Within RPBE//r2SCAN+rVV10, the reaction HI(g) → I(surface) + 1/2 H2(g) on initially clean Si(100)-p(2×2) with buckled dimers after adsorption of 10.2 I atoms per nm² (1.18 nm² surface cell) (remark: r2SCAN+rVV10 missed its lab check on metals; a rebuilt layer, which a real surface needn't reach) is found to have an average reaction energy from zero to this coverage of -0.71 eV.